According to ωB97M-V//ωB97X-D3(BJ), gaseous RuBr(CO)4 (name: bromotetracarbonylruthenium) has a Ru 4d share of the extra electron's orbital in the relaxed anion of 47 %, a C 2p share of the extra electron's orbital in the relaxed anion of 19 %, a O 2p share of the extra electron's orbital in the relaxed anion of 13 %, a C 2s share of the extra electron's orbital in the relaxed anion of 10 %, a Br 4p share of the extra electron's orbital in the relaxed anion of 8 % and a root-mean-square radius of the extra electron's orbital in the relaxed anion of 1.9 Å.

According to ωB97M-V//ωB97X-D3(BJ), gaseous RuCp(allyl) (name: (allyl)(cyclopentadienyl)ruthenium) has a Ru 4d share of the extra electron's orbital in the relaxed anion of 53 %, a C 2p share of the extra electron's orbital in the relaxed anion of 34 %, a Ru 5s share of the extra electron's orbital in the relaxed anion of 6 % and a root-mean-square radius of the extra electron's orbital in the relaxed anion of 1.9 Å.

According to ωB97M-V//ωB97X-D3(BJ), gaseous RuBr2(CO)2 (name: dibromodicarbonylruthenium) has a Ru 4d share of the extra electron's orbital in the relaxed anion of 48 %, a Br 4p share of the extra electron's orbital in the relaxed anion of 43 %, a O 2p share of the extra electron's orbital in the relaxed anion of 5 % and a root-mean-square radius of the extra electron's orbital in the relaxed anion of 2.0 Å.

According to ωB97M-V//ωB97X-D3(BJ), gaseous RuCl2(OH) (name: dichloro(hydroxo)ruthenium) has a Ru 4d share of the extra electron's orbital in the relaxed anion of 51 %, a Cl 3p share of the extra electron's orbital in the relaxed anion of 26 %, a O 2p share of the extra electron's orbital in the relaxed anion of 20 % and a root-mean-square radius of the extra electron's orbital in the relaxed anion of 1.8 Å.

According to ωB97M-V//ωB97X-D3(BJ), gaseous RuF(CO)2 (name: dicarbonylfluororuthenium) has a Ru 4d share of the extra electron's orbital in the relaxed anion of 74 %, a Ru 5s share of the extra electron's orbital in the relaxed anion of 21 % and a root-mean-square radius of the extra electron's orbital in the relaxed anion of 1.4 Å.

At the ωB97M-V//ωB97X-D3(BJ) level, gaseous RuCl2(CO) (name: carbonyldichlororuthenium) shows a Ru 4d share of the extra electron's orbital in the relaxed anion of 80 %, a Ru 5s share of the extra electron's orbital in the relaxed anion of 15 % and a root-mean-square radius of the extra electron's orbital in the relaxed anion of 1.3 Å.

According to ωB97M-V//ωB97X-D3(BJ), gaseous RuH2(CO) (name: carbonyldihydridoruthenium) has a Ru 4d share of the extra electron's orbital in the relaxed anion of 99 % and a root-mean-square radius of the extra electron's orbital in the relaxed anion of 1.1 Å.

At the ωB97M-V//ωB97X-D3(BJ) level, gaseous Ru(acac)2(CO)2 (name: bis(acetylacetonato)dicarbonylruthenium) shows a Ru 4d share of the extra electron's orbital in the relaxed anion of 66 %, a O 2p share of the extra electron's orbital in the relaxed anion of 15 %, a Ru 5s share of the extra electron's orbital in the relaxed anion of 6 %, a C 2p share of the extra electron's orbital in the relaxed anion of 5 % and a root-mean-square radius of the extra electron's orbital in the relaxed anion of 1.7 Å.

At the ωB97M-V//ωB97X-D3(BJ) level, gaseous RuF3 (name: ruthenium trifluoride) shows a Ru 4d share of the extra electron's orbital in the relaxed anion of 79 %, a Ru 5s share of the extra electron's orbital in the relaxed anion of 15 %, a F 2p share of the extra electron's orbital in the relaxed anion of 4 % and a root-mean-square radius of the extra electron's orbital in the relaxed anion of 1.2 Å.

According to ωB97M-V//ωB97X-D3(BJ), gaseous RuOF4 (name: tetrafluorooxoruthenium) (remark: a ground state's spin is unsure) has a Ru 4d share of the extra electron's orbital in the relaxed anion of 51 %, a O 2p share of the extra electron's orbital in the relaxed anion of 31 %, a F 2p share of the extra electron's orbital in the relaxed anion of 16 % and a root-mean-square radius of the extra electron's orbital in the relaxed anion of 1.4 Å.

According to ωB97M-V//ωB97X-D3(BJ), gaseous Ru(CO)(PMe3) (name: carbonyl(trimethylphosphine)ruthenium) has a Ru 4d share of the extra electron's orbital in the relaxed anion of 46 %, a C 2p share of the extra electron's orbital in the relaxed anion of 11 %, a Ru 5s share of the extra electron's orbital in the relaxed anion of 9 %, a C 2s share of the extra electron's orbital in the relaxed anion of 8 %, a P 3p share of the extra electron's orbital in the relaxed anion of 7 % and a share of the extra electron's orbital in the relaxed anion that lies outside the free atoms' occupied shells of 12 %.

According to ωB97M-V//ωB97X-D3(BJ), gaseous Ru(NMe2)3 (name: tris(dimethylamido)ruthenium) has a Ru 4d share of the extra electron's orbital in the relaxed anion of 66 %, a Ru 5s share of the extra electron's orbital in the relaxed anion of 25 % and a root-mean-square radius of the extra electron's orbital in the relaxed anion of 1.7 Å.

At the ωB97M-V//ωB97X-D3(BJ) level, gaseous RuCl(OH) (name: chloro(hydroxo)ruthenium) shows a Ru 4d share of the extra electron's orbital in the relaxed anion of 49 %, a Ru 5s share of the extra electron's orbital in the relaxed anion of 45 % and a root-mean-square radius of the extra electron's orbital in the relaxed anion of 1.7 Å.

At the ωB97M-V//ωB97X-D3(BJ) level, gaseous Ru(allyl)Cl(CO)2 (name: (allyl)dicarbonylchlororuthenium) shows a Ru 4d share of the extra electron's orbital in the relaxed anion of 47 %, a C 2p share of the extra electron's orbital in the relaxed anion of 29 %, a Ru 5s share of the extra electron's orbital in the relaxed anion of 7 %, a Cl 3p share of the extra electron's orbital in the relaxed anion of 6 %, a C 2s share of the extra electron's orbital in the relaxed anion of 4 % and a O 2p share of the extra electron's orbital in the relaxed anion of 4 %.

According to ωB97M-V//ωB97X-D3(BJ), gaseous RuCl3(NH2) (name: amidotrichlororuthenium) (remark: a ground state's spin is unsure) has a Ru 4d share of the extra electron's orbital in the relaxed anion of 82 %, a Ru 5s share of the extra electron's orbital in the relaxed anion of 10 %, a Cl 3p share of the extra electron's orbital in the relaxed anion of 5 % and a root-mean-square radius of the extra electron's orbital in the relaxed anion of 1.2 Å.

At the ωB97M-V//ωB97X-D3(BJ) level, gaseous Ru(O)H (name: hydridooxoruthenium) (remark: a ground state's spin is unsure) shows a Ru 4d share of the extra electron's orbital in the relaxed anion of 55 %, a Ru 5s share of the extra electron's orbital in the relaxed anion of 38 % and a root-mean-square radius of the extra electron's orbital in the relaxed anion of 1.7 Å.

At the ωB97M-V//ωB97X-D3(BJ) level, gaseous Ru(dmpd) (name: (2,4-dimethylpentadienyl)ruthenium) shows a Ru 4d share of the extra electron's orbital in the relaxed anion of 44 %, a Ru 5s share of the extra electron's orbital in the relaxed anion of 23 %, a C 2p share of the extra electron's orbital in the relaxed anion of 23 %, a share of the extra electron's orbital in the relaxed anion that lies outside the free atoms' occupied shells of 7 % and a root-mean-square radius of the extra electron's orbital in the relaxed anion of 2.0 Å.

At the ωB97M-V//ωB97X-D3(BJ) level, gaseous Ru(allyl)Br(CO)2 (name: (allyl)bromodicarbonylruthenium) shows a Ru 4d share of the extra electron's orbital in the relaxed anion of 48 %, a C 2p share of the extra electron's orbital in the relaxed anion of 27 %, a Br 4p share of the extra electron's orbital in the relaxed anion of 7 %, a Ru 5s share of the extra electron's orbital in the relaxed anion of 6 %, a C 2s share of the extra electron's orbital in the relaxed anion of 5 % and a root-mean-square radius of the extra electron's orbital in the relaxed anion of 1.9 Å.